First-principles data

Task: estimate the GAM result for Sc<sub>5</sub>BiSb<sub>3</sub>Te (Cm).
Answer: near-Fermi-level density of states (DOS, window half-width ≈ 0.4 eV) 0.349 states/eV per atom

Task: estimate the DFT-HSE06 result for Hf substituting for Ti (next to 1 C and 5 O) in Ti4CO5 (P-1) (1 in 12).
Answer: near-Fermi-level density of states (DOS, window half-width ≈ 0.4 eV) 0.248 states/eV per atom

Task: estimate the DFT-PBEsol result for Co-site Rh (Rh<sub>Co</sub>) in IrCo<sub>2</sub>Ni (P4/mmm) (sublattice concentration 1/16).
Answer: near-Fermi-level density of states (DOS, window half-width ≈ 0.4 eV) 1.339 states/eV per atom, spin polarisation near the Fermi level -16.57 %, total spin moment per cell 31.2 μ_B and largest atomic spin magnetic moment 1.647 μ_B

Q: What does DFT-r2SCAN give for a neutral Sr-on-Zn antisite defect (Sr<sub>Zn</sub>) (4-fold site) in Sr<sub>2</sub>Zn<sub>3</sub>Ga<sub>4</sub>Ge (P-4m2) (30-atom supercell)?
A: The near-Fermi-level density of states (DOS, window half-width ≈ 0.4 eV) is 0.286 states/eV per atom.

Q: What does DFT (LDA) give for Fe-site In (In<sub>Fe</sub>) (next to 3 Fe and 5 Si) in Fe<sub>11</sub>Si<sub>5</sub> (Pm-3m) (dopant: In, 9.09%)?
A: The near-Fermi-level density of states (DOS, window half-width ≈ 0.4 eV) is 0.892 states/eV per atom, the spin polarisation near the Fermi level is -6.59 %, the total spin moment per cell is 14.85 μ_B and the largest atomic spin magnetic moment is 2.494 μ_B.

Task: estimate the DFT-HSE06 result for a neutral missing Ca atom (v<sub>Ca</sub>) in Ca<sub>2</sub>Pt<sub>4</sub>ZnSn<sub>3</sub> (P-4m2) (30-atom supercell).
Answer: near-Fermi-level density of states (DOS, window half-width ≈ 0.4 eV) 0.426 states/eV per atom

Task: estimate the WC result for Ni substituting for Au in Zr3Au (P4/mmm) (1 in 8).
Answer: near-Fermi-level density of states (DOS, window half-width ≈ 0.4 eV) 0.870 states/eV per atom

Task: estimate the DFT-r2SCAN result for SrPtCu<sub>4</sub> (P-6m2).
Answer: near-Fermi-level density of states (DOS, window half-width ≈ 0.4 eV) 0.275 states/eV per atom